Computed values

MoNTa [P4/nmm]; DFT-PBEsol; lowest optical phonon at the zone centre (negative if imaginary): 112.1 cm⁻¹
Ba₂O₅Sb₂ [P2₁/c]; hybrid DFT (HSE06); lowest optical phonon at the zone centre (negative if imaginary): 39.53 cm⁻¹
AgAlCd₂Te₄ [I4̄2m]; hybrid DFT (HSE06); lowest optical phonon at the zone centre (negative if imaginary): 35.71 cm⁻¹
Sc4HfTiIn6 [I4/mmm], +2.25% biaxial strain in the (001) plane; DFT (r2SCAN); lowest optical phonon at the zone centre (negative if imaginary): 66.08 cm⁻¹
HfLiZn [P6̄m2]; DFT-PBEsol; lowest optical phonon at the zone centre (negative if imaginary): 81.29 cm⁻¹; resistivity from phonons at 300 K (in the basal plane): 160.7 μΩ cm; resistivity from phonons at 300 K (along c): 25.02 μΩ cm; electron-phonon coupling constant λ: 1.101; electrons' mean free path at 300 K: 2.857 nm
CdZn4Se4Te [Imm2], at 1 GPa; DFT-PBEsol; lowest optical phonon at the zone centre (negative if imaginary): 33.11 cm⁻¹
HgNi₂Sc₃ [P4/mmm]; BLYP; lowest optical phonon at the zone centre (negative if imaginary): 66.53 cm⁻¹
austenite GaMn₂Ni; PET-OMat-S (machine-learned potential); lowest optical phonon at the zone centre (negative if imaginary): 197.8 cm⁻¹
Ti3Cu2 [I4/mmm], on the lattice of Zr3Cu2; DFT (r2SCAN); lowest optical phonon at the zone centre (negative if imaginary): 104.8 cm⁻¹
F₃I [Cmc2₁], external pressure of 1 GPa; rVV10; lowest optical phonon at the zone centre (negative if imaginary): 33.40 cm⁻¹
BaCa₂I₆ [R3̄m]; r²SCAN+rVV10; lowest optical phonon at the zone centre (negative if imaginary): 14.57 cm⁻¹
Ge₁₂Si₃Sn [P3m1], under biaxial strain of -3% in the (0001) plane; DFT (r2SCAN); lowest optical phonon at the zone centre (negative if imaginary): 32.77 cm⁻¹
MgHgZnCdTe4 [Cm], -3% biaxial strain in the (010) plane, other dimensions held; SevenNet-l3i5 (machine-learned potential); lowest optical phonon at the zone centre (negative if imaginary): 15.74 cm⁻¹
OZn; DFT (r2SCAN); lowest optical phonon at the zone centre (negative if imaginary): 92.09 cm⁻¹
Ga₂ScZn [R3̄m]; PET-MAD-S 1.6 (machine-learned potential); lowest optical phonon at the zone centre (negative if imaginary): 98.23 cm⁻¹
rock-salt GaN, under biaxial strain of +4.5% in the (110) plane; hybrid DFT (HSE06); lowest optical phonon at the zone centre (negative if imaginary): -158.6 cm⁻¹
Ag₂HgPbSe₂Te₂ [Fmm2]; PET-OMAD-S (machine-learned potential) (remark: metallic, and in good metals electrons carry most of the heat; the lattice part leaves out scattering by electrons, so may be too high); lowest optical phonon at the zone centre (negative if imaginary): 18.51 cm⁻¹; mean lattice thermal conductivity at 300 K: 0.362 W/(m K); mean lattice thermal conductivity at 300 K with a single isotope of each element: 0.362 W/(m K)
Al₂In₂NP₃ [Pmm2], -3% [010] uniaxial strain; PET-OMAD-S (machine-learned potential); lowest optical phonon at the zone centre (negative if imaginary): 61.30 cm⁻¹
CdHg₄SSe₄ [Imm2]; PET-OMAD-S (machine-learned potential); lowest optical phonon at the zone centre (negative if imaginary): 16.02 cm⁻¹
BaGePtSr [R3m]; hybrid DFT (HSE06); lowest optical phonon at the zone centre (negative if imaginary): 65.50 cm⁻¹
H₂I₄KRb [I222]; DFT-PBEsol; lowest optical phonon at the zone centre (negative if imaginary): 23.19 cm⁻¹; mean electronic relative permittivity: 3.570; long-wavelength refractive index (mean over directions): 1.889
BaNiP₂V [I4̄m2], under biaxial strain of +0.8% in the (110) plane; SevenNet-0 (machine-learned potential); lowest optical phonon at the zone centre (negative if imaginary): 78.39 cm⁻¹
AsLi₂NbO₆ [R3̄]; DFT (r2SCAN); lowest optical phonon at the zone centre (negative if imaginary): 76.16 cm⁻¹
Pb5Se4Te [R-3m], at 4 GPa; DFT (r2SCAN); lowest optical phonon at the zone centre (negative if imaginary): 35.97 cm⁻¹